Computed values

When gaseous SiCpH3 (name: (cyclopentadienyl)silane) is calculated with ωB97X-D3(BJ), the zero-point energy EZP is 2.981 eV.
We ran ωB97X-D3(BJ) on gaseous BCl2(NH2)⁻ (doublet, anion of: aminodichloroborane) (remark: the ion is at best metastable) and found that its zero-point energy EZP is 0.855 eV, its min. harmonic vib. freq. is 197 cm-1 and its max. harmonic vib. freq. is 3655 cm-1.
When gaseous GaH3(py)⁺ (doublet, cation of: trihydrido(pyridine)gallium) is calculated with ωB97X-D3(BJ), the zero-point energy EZP is 2.998 eV.
We ran ωB97X-D3(BJ) on gaseous NbO(OMe)3⁻ (doublet, anion of: trimethoxooxoniobium) and found that its zero-point energy EZP is 3.420 eV.
We ran ωB97X-D3(BJ) on gaseous Ga(acac)2⁻ (singlet, rearranged, anion of: bis(acetylacetonato)gallium) and found that its zero-point energy EZP is 6.105 eV.
We ran ωB97X-D3(BJ) on gaseous Ag(PMe3) (name: (trimethylphosphine)silver) and found that its zero-point energy EZP is 3.115 eV.
When gaseous SeO2Br2⁺ (doublet, cation of: dibromodioxoselenium) is calculated with ωB97X-D3(BJ) (remark: the ion is at best metastable), the zero-point energy EZP is 0.210 eV, the min. harmonic vib. freq. is 97 cm-1 and the max. harmonic vib. freq. is 1090 cm-1.
We ran ωB97X-D3(BJ) on gaseous SbO2Cl⁺ (doublet, cation of: chlorodioxoantimony) and found that its zero-point energy EZP is 0.157 eV.
When gaseous Mo(O)Et⁺ (singlet, rearranged, cation of: ethyloxomolybdenum) is calculated with ωB97X-D3(BJ) (remark: a ground state's spin is unsure), the zero-point energy EZP is 1.816 eV.
We ran ωB97X-D3(BJ) on gaseous IrI3⁻ (doublet, anion of: iridium triiodide) (remark: a ground state's spin is unsure) and found that its zero-point energy EZP is 0.047 eV.
We ran ωB97X-D3(BJ) on gaseous GeCl(NMe2)2 (name: chlorobis(dimethylamido)germanium) and found that its zero-point energy EZP is 4.536 eV.
When gaseous BaI⁺ (singlet, cation of: barium monoiodide) is calculated with ωB97X-D3(BJ) (remark: the ion may have a lower form), the zero-point energy EZP is 0.014 eV and the harmonic vibrational frequency is 228 cm-1.
We ran ωB97X-D3(BJ) on gaseous Hf(OEt) (name: ethoxohafnium) and found that its zero-point energy EZP is 1.910 eV.
We ran ωB97X-D3(BJ) on gaseous P(SH) (name: (sulfanyl)phosphorus) (remark: a ground state's spin is unsure) and found that its zero-point energy EZP is 0.248 eV.
When gaseous FNO⁻ (doublet, much stretched, anion of: nitrosyl fluoride) is calculated with ωB97X-D3(BJ), the zero-point energy EZP is 0.151 eV.
We ran ωB97X-D3(BJ) on gaseous AlBr2I⁺ (doublet, cation of: dibromoiodoaluminium) and found that its zero-point energy EZP is 0.090 eV.
We ran ωB97X-D3(BJ) on gaseous GaClI2⁺ (doublet, cation of: chlorodiiodogallium) and found that its zero-point energy EZP is 0.077 eV.
When gaseous ZnCl2(C2H4) (name: dichloro(ethylene)zinc) is calculated with ωB97X-D3(BJ), the zero-point energy EZP is 1.516 eV.
When gaseous GaCl3(NMe3) (name: trichloro(trimethylamine)gallium) is calculated with ωB97X-D3(BJ), the zero-point energy EZP is 3.514 eV.
When gaseous BMe3(NCMe)⁻ (doublet, anion of: (acetonitrile)trimethylboron) is calculated with ωB97X-D3(BJ), the zero-point energy EZP is 4.345 eV.
We ran ωB97X-D3(BJ) on gaseous MgBr(OH)⁺ (doublet, cation of: bromo(hydroxo)magnesium) and found that its zero-point energy EZP is 0.361 eV.
When gaseous In(OH2) (name: aquaindium) is calculated with ωB97X-D3(BJ), the zero-point energy EZP is 0.615 eV.
We ran ωB97X-D3(BJ) on gaseous Ni(C2Me2)(CO)3⁺ (doublet, cation of: (2-butyne)tricarbonylnickel) and found that its zero-point energy EZP is 2.972 eV.
We ran ωB97X-D3(BJ) on gaseous ReO2Br⁻ (doublet, anion of: bromodioxorhenium) and found that its zero-point energy EZP is 0.174 eV.
When gaseous BH2(NEtMe) (name: (ethylmethylamino)borane) is calculated with ωB97X-D3(BJ), the zero-point energy EZP is 3.650 eV.
We ran ωB97X-D3(BJ) on gaseous N2F2⁻ (doublet, in loosely held pieces, anion of: difluorodiazene) and found that its zero-point energy EZP is 0.202 eV.
When gaseous W(OMe)3⁺ (singlet, cation of: trimethoxotungsten) is calculated with ωB97X-D3(BJ), the zero-point energy EZP is 3.455 eV.
We ran ωB97X-D3(BJ) on gaseous NbFCl (name: chlorofluoroniobium) and found that its zero-point energy EZP is 0.070 eV.
We ran ωB97X-D3(BJ) on gaseous TaClBr4⁻ (doublet, anion of: tetrabromochlorotantalum) and found that its zero-point energy EZP is 0.117 eV, its min. harmonic vib. freq. is 36 cm-1 and its max. harmonic vib. freq. is 376 cm-1.
When gaseous GaBr3(NCMe)⁻ (doublet, in loosely held pieces, anion of: (acetonitrile)tribromogallium) is calculated with ωB97X-D3(BJ), the zero-point energy EZP is 1.323 eV.
When gaseous Cu(acac)(SMe2)⁺ (doublet, cation of: (acetylacetonato)(dimethyl sulfide)copper) is calculated with ωB97X-D3(BJ), the zero-point energy EZP is 5.239 eV.
We ran ωB97X-D3(BJ) on gaseous Cu(OAc)2 (name: bis(acetato)copper) and found that its zero-point energy EZP is 2.816 eV.